Simulation summary

[r2SCAN+rVV10] borophosphosilicate glass (BPSG) with 3 B and 2 P atoms per 14 Si atoms (Si28B6P4O75 cell), reaction Si-O + HBr → Si-Br + H-O of one molecule with one Si-O bond, at one 1.62 Å bond picked as typical, with the attacked Si bonded to 4 O, and the leaving O to 2 Si at an angle of 142° to the bond, with the molecule beside it, before it reacts (remark: the glass is a bond-switching model): Si(attacked)–O(leaving) distance = 1.62 Å, Si–Br_mol distance at the attacked Si = 4.36 Å, distance between the Br of the molecule and the transferred H = 1.49 Å, leaving O–transferred H separation = 4.20 Å